DFT results

Crystal; System; Theory; Remark; La solution energy with hexagonal La2O3 and HF as sources and monoclinic ZrO2 and H2O as sinks [eV per La]; E_vac offset change vs. undoped film (dopant-side face − far face) [eV]
a free-standing (101) film of 6 cation layers cut from tetragonal (P42/nmc) ZrO2; indexed on a 3.6 × 3.6 × 5.2 Å cell, bare, doped with 1 La for Zr and 1 F for O per 45 Å² cell, dopants in the second cation layer; LDA on r²SCAN+rVV10 geometries; not checked against measurements; -1.289; 0.26